Relaxed structures from a DFT study of Fe on Si's site near the interface of pseudomorphic Si0.75Ge0.25 on Si(001)

They can include metastable forms and reference structures, such as a clean host or a free molecule. Learned potentials proposed many of the starting structures, and made any amorphous part.

A periodic cell (FeGe30Si209, charge -1, net moment 5 μB), relaxed in r2SCAN:
240
Lattice="12.174 0 0 0 12.174 0 0 0 32.9198" pbc="T T T"
Si 7.914 0.6 0.691
Si 11.563 1.854 0.696
Si 3.038 3.033 0.714
Si 6.68 4.287 0.693
Ge 10.343 5.476 0.716
Si 1.83 6.685 0.712
Si 5.469 7.926 0.709
Ge 9.121 9.135 0.716
Ge 0.628 10.31 0.694
Si 4.269 11.565 0.716
Ge 0.013 0.026 2.091
Si 3.66 1.216 2.083
Ge 7.309 2.444 2.086
Si 10.969 3.634 2.107
Si 2.408 4.851 2.066
Si 6.105 6.108 2.06
Si 9.749 7.309 2.122
Si 1.23 8.481 2.111
Si 4.856 9.739 2.089
Si 8.473 10.979 2.09
Ge 4.249 5.497 3.445
Si 7.91 6.711 3.441
Si 1.865 0.61 3.469
Si 5.469 1.799 3.465
Si 9.163 3.033 3.478
Si 0.604 4.275 3.463
Si 11.579 7.894 3.477
Si 3.04 9.136 3.47
Si 6.669 10.354 3.462
Ge 10.306 11.568 3.499
Si 6.088 0.004 4.843
Si 3.612 7.32 4.847
Si 7.292 8.519 4.793
Si 10.971 9.708 4.83
Si 2.465 10.974 4.828
Si 9.722 1.247 4.893
Ge 1.213 2.434 4.87
Ge 4.87 3.627 4.882
Ge 8.531 4.879 4.857
Si 0.005 6.078 4.859
Si 7.889 0.645 6.222
Si 1.822 6.683 6.23
Ge 5.479 7.886 6.212
Ge 9.13 9.084 6.202
Ge 0.618 10.363 6.223
Si 4.261 11.615 6.205
Si 11.538 1.824 6.269
Si 3.03 3.05 6.289
Si 6.707 4.255 6.268
Si 10.382 5.466 6.253
Si 12.171 0.022 7.64
Si 3.656 1.224 7.624
Si 7.303 2.44 7.624
Si 10.964 3.649 7.635
Si 2.429 4.878 7.629
Si 6.079 6.054 7.631
Si 9.716 7.253 7.616
Si 1.209 8.499 7.589
Ge 4.88 9.787 7.606
Ge 8.54 10.983 7.613
Si 1.829 0.621 8.986
Si 5.475 1.858 8.987
Si 9.134 3.029 8.991
Si 0.612 4.266 9.005
Si 4.261 5.447 8.996
Si 7.905 6.651 8.98
Ge 11.546 7.918 8.997
Ge 3.008 9.138 9.009
Si 6.713 10.364 8.998
Si 10.376 11.576 9.027
Si 8.493 4.837 10.348
Ge 6.113 0.028 10.382
Si 9.73 1.214 10.372
Si 1.251 2.442 10.352
Si 4.865 3.647 10.391
Si 0.019 6.084 10.379
Ge 3.661 7.267 10.421
Ge 7.313 8.515 10.371
Si 10.954 9.761 10.414
Si 2.381 10.985 10.379
Ge 11.588 1.802 11.748
Si 6.697 4.266 11.747
Ge 10.32 5.508 11.737
Si 7.947 0.632 11.793
Si 3.029 3.057 11.754
Si 1.799 6.662 11.789
Si 5.514 7.864 11.797
Si 9.137 9.156 11.78
Si 0.611 10.339 11.775
Ge 4.221 11.577 11.775
Si 3.61 1.25 13.149
Si 7.304 2.456 13.128
Si 2.444 4.863 13.132
Si 6.103 6.056 13.146
Si 9.708 7.338 13.148
Si 1.256 8.521 13.127
Ge 10.944 3.658 13.186
Ge 4.88 9.7 13.185
Si 8.527 10.969 13.154
Si 0.011 12.137 13.163
Si 1.824 0.589 14.52
Ge 5.468 1.833 14.54
Si 9.076 3.07 14.537
Si 0.651 4.266 14.504
Fe 4.261 5.483 14.522
Si 7.906 6.696 14.512
Ge 11.568 7.948 14.508
Si 10.353 11.556 14.517
Si 3.026 9.104 14.569
Si 6.732 10.347 14.551
Ge 9.716 1.222 15.908
Ge 1.234 2.437 15.915
Si 4.87 3.686 15.931
Si 8.503 4.888 15.907
Ge 0.028 6.073 15.925
Si 3.657 7.297 15.92
Si 7.308 8.508 15.899
Si 10.947 9.77 15.921
Si 2.429 10.953 15.893
Si 6.086 12.143 15.916
Si 7.878 0.594 17.301
Si 11.561 1.832 17.305
Si 3.088 3.045 17.302
Si 6.693 4.259 17.281
Si 10.326 5.466 17.281
Si 1.866 6.717 17.308
Si 5.472 7.926 17.268
Si 9.125 9.127 17.27
Si 0.609 10.358 17.273
Si 4.251 11.554 17.27
Si -0.001 0 18.649
Si 3.654 1.206 18.648
Si 2.446 4.87 18.649
Si 6.086 6.096 18.631
Si 9.738 7.303 18.637
Si 1.21 8.532 18.649
Si 4.874 9.741 18.644
Si 8.514 10.946 18.647
Si 7.308 2.44 18.65
Si 10.949 3.656 18.655
Si 1.827 0.603 20.01
Si 5.48 1.825 20.006
Si 9.131 3.036 20.016
Si 0.613 4.265 20.003
Si 4.269 5.482 20.006
Si 7.908 6.699 19.998
Si 11.559 7.917 20.005
Si 3.044 9.135 20.003
Si 6.691 10.351 20.014
Si 10.344 11.56 20.004
Si 6.091 0.005 21.372
Si 9.742 1.212 21.372
Si 1.217 2.436 21.363
Si 4.871 3.654 21.366
Si 8.52 4.872 21.363
Si 0 6.09 21.364
Si 3.651 7.307 21.364
Si 7.301 8.521 21.368
Si 10.95 9.738 21.37
Si 2.435 10.954 21.372
Si 7.916 0.608 22.734
Si 11.569 1.824 22.729
Si 3.043 3.046 22.724
Si 6.697 4.261 22.727
Si 10.347 5.479 22.724
Si 1.825 6.698 22.725
Si 5.476 7.914 22.728
Si 9.125 9.131 22.732
Si 0.606 10.345 22.729
Si 4.262 11.568 22.729
Si 3.651 1.22 24.087
Si 7.307 2.436 24.09
Si 10.956 3.652 24.087
Si 2.433 4.871 24.086
Si 6.086 6.087 24.088
Si 9.738 7.303 24.088
Si 1.215 8.521 24.09
Si 4.87 9.741 24.088
Si 8.521 10.956 24.095
Si 0.001 12.173 24.091
Si 1.827 0.611 25.45
Si 5.478 1.826 25.447
Si 0.608 4.263 25.448
Si 4.259 5.478 25.447
Si 7.913 6.693 25.449
Si 3.043 9.133 25.447
Si 9.132 3.043 25.451
Si 11.563 7.912 25.451
Si 6.693 10.347 25.452
Si 10.348 11.566 25.453
Si 6.084 0 26.811
Si 9.739 1.219 26.815
Si 1.217 2.438 26.811
Si 4.869 3.652 26.808
Si 8.52 4.867 26.811
Si 12.172 6.086 26.812
Si 3.651 7.305 26.806
Si 7.306 8.52 26.81
Si 10.957 9.739 26.812
Si 2.436 10.959 26.809
Si 7.909 0.608 28.171
Si 11.567 1.83 28.175
Si 3.045 3.045 28.17
Si 6.692 4.258 28.172
Si 10.345 5.474 28.172
Si 1.827 6.698 28.169
Si 5.478 7.91 28.165
Si 9.13 9.132 28.172
Si 0.611 10.349 28.169
Si 4.258 11.567 28.173
Si 0.005 0.002 29.53
Si 3.651 1.221 29.535
Si 7.298 2.432 29.535
Si 10.956 3.653 29.541
Si 2.437 4.873 29.53
Si 6.079 6.084 29.529
Si 9.734 7.301 29.529
Si 1.221 8.525 29.531
Si 4.872 9.735 29.524
Si 8.521 10.959 29.534
Si 1.827 0.61 30.896
Si 5.474 1.827 30.904
Si 9.124 3.039 30.895
Si 0.616 4.265 30.894
Si 4.256 5.48 30.9
Si 7.902 6.696 30.886
Si 11.564 7.909 30.88
Si 3.053 9.126 30.891
Si 6.691 10.349 30.89
Si 10.351 11.573 30.888
Si 8.495 4.866 32.241
Si 0.019 6.098 32.248
Si 7.276 8.515 32.245
Si 10.953 9.735 32.224
Si 2.472 10.96 32.243
Si 9.742 1.218 32.262
Si 1.22 2.438 32.258
Si 4.857 3.654 32.266
Si 3.65 7.304 32.269
Si 6.086 12.171 32.261

A periodic cell (FeGe30Si209, charge -3, net moment 1 μB), relaxed in r2SCAN:
240
Lattice="12.174 0 0 0 12.174 0 0 0 32.9198" pbc="T T T"
Si 7.915 0.599 0.691
Si 11.563 1.855 0.696
Si 3.038 3.033 0.715
Si 6.679 4.287 0.694
Ge 10.342 5.475 0.719
Si 1.828 6.684 0.714
Si 5.469 7.925 0.711
Ge 9.12 9.134 0.717
Ge 0.628 10.309 0.695
Si 4.268 11.565 0.716
Ge 0.012 0.027 2.092
Si 3.661 1.215 2.083
Ge 7.31 2.443 2.088
Si 10.969 3.633 2.111
Si 2.406 4.85 2.067
Si 6.104 6.108 2.061
Si 9.747 7.309 2.126
Si 1.228 8.479 2.114
Si 4.853 9.739 2.09
Si 8.471 10.978 2.092
Ge 4.247 5.497 3.447
Si 7.908 6.71 3.445
Si 1.867 0.608 3.469
Si 5.469 1.799 3.467
Si 9.163 3.03 3.483
Si 0.603 4.275 3.467
Si 11.578 7.894 3.482
Si 3.038 9.135 3.472
Si 6.666 10.354 3.463
Ge 10.305 11.568 3.501
Si 6.086 0.003 4.844
Si 7.287 8.519 4.793
Si 10.97 9.71 4.834
Si 2.464 10.973 4.83
Si 9.72 1.243 4.898
Ge 1.215 2.431 4.871
Ge 4.869 3.625 4.886
Ge 8.53 4.877 4.861
Si 0.003 6.078 4.864
Si 3.61 7.319 4.851
Si 7.887 0.639 6.229
Si 1.82 6.683 6.235
Ge 5.478 7.885 6.217
Ge 9.125 9.087 6.202
Ge 0.618 10.365 6.229
Si 4.26 11.614 6.207
Si 11.541 1.819 6.269
Si 3.03 3.048 6.294
Si 6.706 4.252 6.274
Si 10.38 5.466 6.259
Si 3.655 1.22 7.628
Si 7.303 2.434 7.629
Si 10.969 3.643 7.633
Si 2.429 4.878 7.633
Si 6.077 6.051 7.637
Si 9.707 7.257 7.614
Si 1.208 8.501 7.594
Ge 4.879 9.788 7.611
Ge 8.534 10.978 7.627
Si 0.001 0.024 7.651
Si 1.831 0.63 9.001
Si 5.473 1.851 8.991
Si 9.141 3.022 8.987
Si 0.611 4.265 9.008
Si 4.259 5.445 9.002
Si 7.903 6.65 8.984
Ge 11.536 7.923 8.992
Ge 3.007 9.142 9.015
Si 6.708 10.351 9.017
Si 10.375 11.575 9.035
Si 8.503 4.829 10.337
Ge 6.11 0.022 10.393
Si 9.735 1.214 10.379
Si 1.267 2.457 10.371
Si 4.867 3.639 10.391
Si 0.005 6.089 10.367
Ge 3.654 7.269 10.422
Ge 7.292 8.494 10.396
Si 10.947 9.759 10.421
Si 2.382 10.989 10.39
Si 6.715 4.251 11.726
Ge 10.318 5.507 11.737
Si 7.951 0.627 11.799
Ge 11.596 1.812 11.755
Si 3.037 3.103 11.783
Si 1.776 6.673 11.768
Si 5.499 7.808 11.832
Si 9.129 9.146 11.787
Si 0.606 10.342 11.781
Ge 4.22 11.576 11.799
Si 7.314 2.454 13.127
Si 1.247 8.52 13.125
Si 3.624 1.275 13.158
Ge 10.974 3.674 13.196
Si 2.533 4.968 13.156
Si 6.021 5.945 13.178
Si 9.681 7.324 13.157
Ge 4.865 9.673 13.195
Si 8.522 10.961 13.158
Si 0.016 12.144 13.168
Si 1.838 0.591 14.521
Si 9.091 3.078 14.532
Si 0.707 4.302 14.488
Fe 4.264 5.482 14.529
Si 7.858 6.664 14.499
Ge 11.554 7.94 14.505
Si 10.353 11.556 14.516
Ge 5.471 1.89 14.561
Si 3.019 9.051 14.588
Si 6.72 10.343 14.554
Ge 9.725 1.228 15.904
Ge 1.26 2.459 15.903
Si 4.91 3.82 15.903
Si 8.505 4.887 15.911
Ge 0.03 6.074 15.931
Si 3.622 7.174 15.893
Si 7.284 8.487 15.891
Si 10.939 9.764 15.918
Si 2.435 10.936 15.884
Si 6.082 12.161 15.905
Si 5.434 7.893 17.241
Si 7.88 0.593 17.294
Si 11.579 1.845 17.291
Si 3.128 3.084 17.271
Si 6.716 4.25 17.305
Si 10.328 5.466 17.278
Si 1.848 6.732 17.331
Si 9.109 9.116 17.257
Si 0.607 10.361 17.267
Si 4.253 11.556 17.262
Si 0.003 0.008 18.637
Si 3.66 1.225 18.622
Si 2.442 4.873 18.647
Si 6.091 6.096 18.629
Si 9.736 7.303 18.634
Si 4.872 9.727 18.622
Si 8.512 10.941 18.636
Si 7.322 2.43 18.66
Si 10.954 3.657 18.651
Si 1.199 8.544 18.66
Si 1.837 0.613 19.993
Si 5.481 1.823 20
Si 9.142 3.031 20.02
Si 0.616 4.266 20.002
Si 4.27 5.484 20
Si 7.908 6.702 19.997
Si 11.551 7.924 20.008
Si 3.045 9.141 19.998
Si 6.685 10.346 20
Si 10.345 11.562 19.992
Si 6.09 0.001 21.363
Si 9.749 1.208 21.372
Si 1.219 2.434 21.359
Si 4.873 3.654 21.359
Si 8.522 4.872 21.359
Si -0.001 6.092 21.36
Si 3.652 7.309 21.358
Si 7.302 8.525 21.364
Si 10.946 9.744 21.369
Si 2.439 10.962 21.362
Si 7.915 0.608 22.727
Si 11.575 1.82 22.728
Si 3.046 3.046 22.72
Si 6.698 4.261 22.722
Si 10.348 5.48 22.721
Si 1.827 6.7 22.72
Si 5.476 7.916 22.723
Si 9.123 9.137 22.731
Si 0.609 10.349 22.721
Si 4.263 11.57 22.725
Si 3.654 1.221 24.084
Si 7.307 2.436 24.085
Si 10.958 3.651 24.082
Si 2.434 4.871 24.081
Si 6.086 6.088 24.082
Si 9.738 7.305 24.084
Si 1.216 8.524 24.084
Si 4.869 9.742 24.085
Si 8.518 10.96 24.094
Si 0.005 12.171 24.091
Si 1.83 0.611 25.449
Si 5.48 1.828 25.445
Si 9.133 3.043 25.446
Si 0.609 4.263 25.445
Si 4.26 5.479 25.443
Si 7.913 6.695 25.446
Si 11.564 7.914 25.446
Si 3.043 9.134 25.444
Si 6.692 10.349 25.451
Si 10.349 11.567 25.451
Si 6.084 0.001 26.81
Si 9.74 1.22 26.812
Si 1.218 2.438 26.808
Si 4.869 3.653 26.805
Si 8.52 4.867 26.807
Si 12.172 6.087 26.808
Si 3.651 7.305 26.803
Si 7.305 8.521 26.808
Si 10.957 9.74 26.809
Si 2.437 10.959 26.809
Si 7.91 0.609 28.169
Si 11.567 1.831 28.172
Si 3.046 3.047 28.169
Si 6.693 4.258 28.169
Si 10.345 5.475 28.168
Si 1.827 6.699 28.166
Si 5.478 7.91 28.164
Si 9.13 9.132 28.171
Si 0.611 10.35 28.168
Si 4.259 11.567 28.174
Si 0.004 0.003 29.53
Si 3.651 1.222 29.535
Si 7.298 2.432 29.534
Si 10.956 3.654 29.539
Si 2.436 4.874 29.529
Si 6.079 6.083 29.529
Si 9.733 7.3 29.527
Si 1.22 8.525 29.53
Si 4.872 9.735 29.525
Si 8.521 10.959 29.533
Si 1.827 0.611 30.896
Si 5.474 1.828 30.904
Si 9.124 3.041 30.895
Si 0.615 4.266 30.894
Si 4.256 5.48 30.9
Si 7.902 6.696 30.886
Si 11.563 7.908 30.88
Si 3.052 9.126 30.892
Si 6.692 10.349 30.89
Si 10.351 11.574 30.889
Si 8.494 4.866 32.241
Si 0.018 6.097 32.249
Si 7.274 8.514 32.245
Si 10.952 9.735 32.222
Si 2.471 10.961 32.242
Si 9.742 1.219 32.262
Si 1.219 2.439 32.257
Si 4.856 3.653 32.267
Si 3.648 7.304 32.27
Si 6.086 12.17 32.26

A periodic cell (FeGe30Si209, charge -2, net moment 4 μB), relaxed in r2SCAN:
240
Lattice="12.174 0 0 0 12.174 0 0 0 32.9198" pbc="T T T"
Si 7.914 0.6 0.691
Si 11.563 1.854 0.696
Si 3.038 3.033 0.714
Si 6.68 4.287 0.694
Ge 10.343 5.475 0.716
Si 1.83 6.684 0.712
Si 5.469 7.925 0.71
Ge 9.121 9.135 0.717
Ge 0.629 10.31 0.694
Si 4.269 11.565 0.716
Ge 0.013 0.026 2.091
Si 3.661 1.215 2.082
Ge 7.31 2.444 2.087
Si 10.97 3.635 2.107
Si 2.408 4.851 2.067
Si 6.104 6.108 2.061
Si 9.749 7.308 2.122
Si 1.23 8.48 2.111
Si 4.855 9.739 2.089
Si 8.472 10.979 2.091
Ge 4.249 5.497 3.447
Si 7.909 6.711 3.442
Si 1.866 0.609 3.469
Si 5.469 1.799 3.467
Si 9.164 3.034 3.478
Si 0.604 4.274 3.464
Si 11.579 7.892 3.477
Si 3.039 9.135 3.471
Si 6.668 10.354 3.462
Ge 10.306 11.568 3.499
Si 6.088 0.003 4.843
Si 3.612 7.32 4.849
Si 7.29 8.519 4.793
Si 10.97 9.706 4.829
Si 2.465 10.973 4.829
Si 9.723 1.248 4.892
Ge 1.215 2.432 4.87
Ge 4.87 3.626 4.885
Ge 8.531 4.879 4.858
Si 0.006 6.078 4.86
Si 7.891 0.647 6.221
Si 1.822 6.682 6.233
Ge 5.479 7.887 6.215
Ge 9.128 9.086 6.202
Ge 0.616 10.359 6.222
Si 4.261 11.614 6.206
Si 11.54 1.821 6.268
Si 3.03 3.049 6.292
Si 6.708 4.255 6.271
Si 10.382 5.466 6.254
Si 12.171 0.018 7.64
Si 3.657 1.222 7.627
Si 7.304 2.438 7.627
Si 10.966 3.646 7.633
Si 2.43 4.877 7.633
Si 6.079 6.054 7.635
Si 9.713 7.254 7.614
Si 1.209 8.499 7.592
Ge 4.879 9.789 7.61
Ge 8.54 10.987 7.613
Si 1.826 0.617 8.985
Si 5.474 1.86 8.992
Si 9.138 3.028 8.989
Si 0.61 4.265 9.006
Si 4.261 5.446 9.001
Si 7.907 6.651 8.981
Ge 11.542 7.918 8.995
Ge 3.008 9.134 9.016
Si 6.716 10.367 8.999
Si 10.376 11.575 9.032
Si 1.253 2.438 10.348
Si 8.494 4.832 10.346
Ge 6.111 0.028 10.386
Si 9.731 1.215 10.377
Si 4.866 3.646 10.396
Si 0.018 6.087 10.377
Ge 3.662 7.265 10.428
Ge 7.31 8.517 10.368
Si 10.955 9.759 10.419
Si 2.383 10.985 10.383
Si 6.699 4.281 11.747
Ge 10.319 5.507 11.737
Si 7.945 0.636 11.798
Ge 11.591 1.806 11.752
Si 3.019 3.067 11.752
Si 1.796 6.647 11.788
Si 5.526 7.849 11.8
Si 9.135 9.153 11.782
Si 0.614 10.334 11.78
Ge 4.221 11.576 11.785
Si 3.611 1.26 13.148
Si 7.296 2.465 13.128
Si 2.481 4.874 13.144
Si 1.264 8.511 13.127
Ge 10.951 3.664 13.196
Si 6.063 6.042 13.166
Si 9.7 7.333 13.156
Ge 4.879 9.688 13.184
Si 8.525 10.968 13.155
Si 0.014 12.137 13.165
Si 1.828 0.59 14.522
Ge 5.46 1.856 14.549
Si 9.073 3.074 14.534
Si 0.673 4.275 14.495
Fe 4.258 5.478 14.522
Si 7.886 6.688 14.505
Ge 11.57 7.944 14.505
Si 10.353 11.556 14.516
Si 3.033 9.081 14.578
Si 6.728 10.344 14.553
Ge 9.716 1.225 15.906
Ge 1.245 2.445 15.914
Si 4.859 3.727 15.918
Si 8.494 4.888 15.909
Ge 0.039 6.072 15.927
Si 3.671 7.258 15.905
Si 7.3 8.501 15.899
Si 10.947 9.767 15.919
Si 2.433 10.945 15.886
Si 6.082 12.152 15.908
Si 7.875 0.596 17.298
Si 11.567 1.836 17.298
Si 3.104 3.046 17.303
Si 6.684 4.249 17.284
Si 10.327 5.466 17.273
Si 1.877 6.729 17.309
Si 5.457 7.927 17.268
Si 9.12 9.124 17.265
Si 0.611 10.358 17.27
Si 4.252 11.555 17.269
Si 0 0.001 18.644
Si 3.65 1.205 18.649
Si 2.445 4.872 18.644
Si 6.087 6.096 18.626
Si 9.738 7.302 18.634
Si 4.877 9.742 18.645
Si 8.513 10.946 18.643
Si 7.312 2.441 18.654
Si 10.949 3.657 18.651
Si 1.207 8.531 18.652
Si 1.828 0.6 20.01
Si 5.48 1.823 20.005
Si 9.135 3.033 20.017
Si 0.614 4.267 19.998
Si 4.269 5.483 20.002
Si 7.907 6.699 19.994
Si 11.556 7.921 20.006
Si 3.043 9.138 20.002
Si 6.69 10.355 20.014
Si 10.344 11.561 20
Si 6.093 0.008 21.374
Si 9.746 1.211 21.373
Si 1.217 2.436 21.36
Si 4.871 3.654 21.362
Si 8.521 4.872 21.36
Si 12.172 6.09 21.361
Si 3.651 7.307 21.36
Si 7.302 8.522 21.365
Si 10.946 9.74 21.37
Si 2.432 10.953 21.374
Si 7.917 0.611 22.735
Si 11.572 1.822 22.729
Si 3.043 3.046 22.721
Si 6.697 4.261 22.724
Si 10.347 5.479 22.722
Si 1.825 6.699 22.722
Si 5.475 7.915 22.725
Si 9.123 9.133 22.732
Si 0.604 10.344 22.73
Si 4.262 11.569 22.728
Si 3.651 1.221 24.086
Si 7.308 2.438 24.09
Si 10.956 3.652 24.085
Si 2.433 4.871 24.083
Si 6.086 6.088 24.085
Si 9.738 7.304 24.087
Si 1.213 8.519 24.089
Si 4.869 9.741 24.087
Si 8.52 10.958 24.096
Si 0.002 12.172 24.092
Si 1.828 0.611 25.45
Si 5.478 1.827 25.446
Si 0.608 4.263 25.446
Si 4.259 5.478 25.444
Si 7.913 6.694 25.447
Si 3.042 9.133 25.446
Si 9.132 3.044 25.45
Si 11.562 7.911 25.451
Si 6.692 10.348 25.452
Si 10.348 11.567 25.453
Si 6.083 0.001 26.81
Si 9.739 1.22 26.815
Si 1.217 2.438 26.81
Si 4.869 3.652 26.806
Si 8.52 4.868 26.811
Si 12.171 6.086 26.812
Si 3.651 7.305 26.804
Si 7.305 8.52 26.809
Si 10.957 9.739 26.812
Si 2.436 10.959 26.809
Si 7.909 0.609 28.171
Si 11.567 1.831 28.174
Si 3.045 3.046 28.17
Si 6.692 4.258 28.171
Si 10.345 5.475 28.172
Si 1.827 6.698 28.168
Si 5.478 7.91 28.164
Si 9.13 9.132 28.172
Si 0.611 10.35 28.169
Si 4.259 11.567 28.174
Si 0.004 0.002 29.53
Si 3.651 1.222 29.535
Si 7.298 2.432 29.535
Si 10.956 3.654 29.541
Si 2.436 4.874 29.529
Si 6.079 6.084 29.529
Si 9.734 7.301 29.528
Si 1.221 8.525 29.53
Si 4.872 9.735 29.524
Si 8.521 10.959 29.533
Si 1.827 0.61 30.896
Si 5.473 1.827 30.904
Si 9.123 3.039 30.895
Si 0.616 4.266 30.894
Si 4.256 5.48 30.9
Si 7.902 6.696 30.886
Si 11.564 7.909 30.88
Si 3.054 9.126 30.891
Si 6.692 10.349 30.89
Si 10.351 11.573 30.888
Si 8.495 4.866 32.241
Si 0.019 6.098 32.248
Si 7.276 8.515 32.246
Si 10.953 9.736 32.224
Si 2.472 10.961 32.242
Si 9.742 1.218 32.262
Si 1.22 2.438 32.258
Si 4.857 3.654 32.266
Si 3.65 7.304 32.269
Si 6.086 12.171 32.26
